DFT results

PBEsol gives W substituting for Ta (site 1 of 2) in YScTa2O8 (P2) (1 in 4) a total magnetic moment per cell of 1 μ_B and a maximum atom-resolved spin moment of 0.657 μ_B.

LDA predicts that a Pb atom occupying a Ga lattice site ($\mathrm{Pb_{Ga}}$) in scandium indium gallium oxide (Sc$_2$InGaO$_6$) (R3) (1 in 4) has a total magnetic moment per cell of 1 μ_B and a maximum atom-resolved spin moment of 0.394 μ_B.

r2SCAN gives a neutral missing Ti atom ($\mathrm{V_{Ti}}$) (site 2 of 2) in Ti$_3$GeO$_8$ (P2/m) (48-atom cell) (remark: doubtful: the moment doesn't fit the electron count, so bands are partly filled on this k-mesh) a total magnetic moment per cell of 2.584 μ_B and a maximum atom-resolved spin moment of 0.187 μ_B.

PBEsol gives a C atom occupying a N lattice site ($\mathrm{C_{N}}$) (site 1 of 3) in BaSi$_6$N$_8$ (Imm2) (12.5% C) a total magnetic moment per cell of 1 μ_B and a maximum atom-resolved spin moment of 0.332 μ_B.

PBE predicts that a Ti atom occupying an In lattice site ($\mathrm{Ti_{In}}$) (next to 2 As and 2 P) in In$_2$Ga$_4$PAs$_5$ (Pm) (1 in 4) has a total magnetic moment per cell of 0.925 μ_B and a maximum atom-resolved spin moment of 0.686 μ_B.

PBE predicts that N substituting for O in Ba2LaSbO6 (R-3) (1 in 24) has a total magnetic moment per cell of 1 μ_B and a maximum atom-resolved spin moment of 0.597 μ_B.

PBE predicts that a Cu atom occupying a Fe lattice site ($\mathrm{Cu_{Fe}}$) in Fe-Ga compound FeGa$_3$ (P4$_2$/mnm) (12.5% Cu) (remark: doubtful: the moment doesn't fit the electron count, so bands are partly filled on this k-mesh) has a total magnetic moment per cell of 0.783 μ_B and a maximum atom-resolved spin moment of 0.241 μ_B.

r2SCAN gives a neutral missing Mg atom ($\mathrm{V_{Mg}}$) in wurtzite MgTe (36-atom cell) a total magnetic moment per cell of 2 μ_B and a maximum atom-resolved spin moment of 0.230 μ_B.